Computed values

We ran r²SCAN on the point defect Nb_Zn in zincblende ZnS in F4̄3m and found that its d_min(Nb–S), q = +2 is 2.37 Å, its displacement of Nb from the lattice site in charge state +2 is 0.05 Å, its d_min(Nb–S), q = +1 is 2.41 Å, its displacement of Nb from the lattice site in charge state +1 is 0.05 Å, its d_min(Nb–S), q = 0 is 2.43 Å and its displacement of Nb from the lattice site in charge state 0 is 0.27 Å.